Computed values

r2SCAN run on SnGe4C [P3m1, No. 156], (11-20) slab, 5.8 Å film finished: electronic DOS in a window of about ±0.2 eV centered on the Fermi energy = 0.185 states/eV per atom
PBEsol run on BaSrTi2O6 [Fm-3m, No. 225] finished: average high-frequency dielectric constant = 6.572, n∞ (orientational average) = 2.564, optical birefringence (extraordinary minus ordinary) = 0.000 [lab value: Ba0.5Sr0.5TiO3 (alloy, Pm-3m): electronic permittivity 5.43 (298 K, square of refractive index, film deposited at 25% OMR, refractive index squared); Ba0.5Sr0.5TiO3 (alloy, cubic perovskite, Pm-3m): refractive index 2.19 (at 850 nm, 298 K, average over 800-900 nm, polycrystalline PLD film on quartz, transmittance)]
r2SCAN run on Sn5SeTe4 [R-3m, No. 166], (11-20) slab, 8.8 Å film finished: valence band maximum below the vacuum level = 4.55 eV
PBEsol run on epsilon-TaN [P-62m, No. 189], (10-10) slab, 12.0 Å film finished: ⟨dNN⟩ = 2.073 Å, slab thickness between the outermost nuclei = 10.12 Å, shortest nearest-neighbor distance = 2.035 Å
PBE run on Ga2Se2S [P1, No. 1], As replacing Se (site 1 of 4), 8.33% As (remark: doubtful: the moment doesn't fit the electron count, so bands are partly filled on this k-mesh) finished: total spin moment per cell = 0.698 μB, maximum local spin moment = 0.075 μB
SevenNet-0 (machine-learned potential) run on IrCoGeSi [P2_1, No. 4], (001) slab, 9.4 Å film finished: γ_surf = 0.99 J m⁻²
PBE+D3(BJ) run on Al2O3 [Pnnm, No. 58], (010) slab, 14.6 Å film finished: CBM depth below vacuum = 4.17 eV [lab value: Al2O3 (amorphous): electron affinity 3 eV]
PBE0@PBE run on 1T-SnSe2 [P-3m1, No. 164], two-dimensional (2D) nanosheet, 3 layers finished: CBM depth below vacuum = 4.83 eV [lab value: SnSe2 (P-3m1): electron affinity 5.18 eV (n-type)]
vdW-DF-cx run on AgCuAl2O4 [P-6m2, No. 187] finished: enthalpy of formation = -2.13 eV per atom
PBEsol run on InGaSeTe [C2, No. 5], (100) slab, 12.7 Å film finished: valence band maximum below the vacuum level = 5.12 eV
PBEsol run on VOBr, two-dimensional (2D) nanosheet finished: WF = 4.93 eV
PBEsol run on HfMoN2O2 [C2/m], (110) surface, 3.7 Å film (remark: doubtful: the cells may differ in a second way, such as a distortion that only some of them made, so their differences needn't come from the stated change) finished: calculated band gap = 1.67 eV